r²SCAN gives Ba3CaGeN4 in P-62c, No. 190 a calculated direct band gap of 1.04 eV.
r²SCAN predicts that berlinite (aluminum orthophosphate) has a calculated direct band gap of 6.61 eV.
HSE gives Sr3Tc2O7 in I4/mmm, No. 139 a calculated direct band gap of 3.16 eV, a theoretical density of 5.96 g/cm3 and a decomposition energy ΔEd (compound minus competing phases) of -2 meV/atom.
HSE gives MgIrO4 in Pnc2, No. 30 a calculated direct band gap of 0.90 eV.